Calculated properties

W2Si3As3S4 (P-6) was studied in r2SCAN+D4, harmonic, where its lowest optical phonon at Γ (negative if imaginary) by r2SCAN equals 2 cm⁻¹, its highest phonon at Γ without the LO shift by r2SCAN equals 518 cm⁻¹, its lowest phonon among the waves that double the cell (negative if imaginary) by r2SCAN equals 1 cm⁻¹, its most imaginary phonon (negative, or 0 if there is none) by r2SCAN equals 0 cm⁻¹, its top of the phonon spectrum by r2SCAN equals 518 cm⁻¹ and its mean phonon frequency by r2SCAN equals 270 cm⁻¹. UPd3Se4 (Pm-3n, No. 223) was studied in r2SCAN, quasi-harmonic to first order, where its mean linear thermal expansion at 300 K by r2SCAN equals 7.5 10⁻⁶/K, its mean linear thermal expansion from 300 to 1000 K by r2SCAN equals 7.9 10⁻⁶/K, its mean Grüneisen parameter at 300 K by r2SCAN equals 1.12 and its thermal pressure coefficient at 300 K by r2SCAN equals 2.08 MPa/K. Within r2SCAN meta-GGA, the (100) facet of Nb$_{5}$TcNi$_{2}$B$_{6}$ (Cm, monoclinic) (non-spin-polarized) is found to have a surface energy of 3.21 J/m². Within r2SCAN+rVV10, the (0001) facet of Li$_{2}$CaSi$_{4}$S$_{4}$ (P$\bar{3}$m1, trigonal) is found to have an ionization potential of 3.59 eV. Ta4ReSi3 (I4/mcm) was studied in DFT (PBEsol), where its bulk modulus equals 245 GPa. The (10$\bar{1}$0) facet of ordered Nb$_{3}$Sn$_{0.25}$Ge$_{0.75}$ (R$\bar{3}$c, rhombohedral) was studied in r2SCAN meta-GGA, where its surface energy equals 2.01 J/m². The (10$\bar{1}$1) facet of CrMoSe$_{2}$S$_{2}$ (P$\bar{6}$m2, hexagonal) was studied in r2SCAN+rVV10, where its surface energy equals 1.08 J/m². Within r2SCAN meta-GGA, Zn$_{3}$Sn (Fm$\bar{3}$m, cubic) is found to have a density of 7.13 g/cm³, an energy above competing phases of 281 meV/atom, a cohesive energy of 1.64 eV/atom and a states at Fermi level of 0.36 per eV per atom.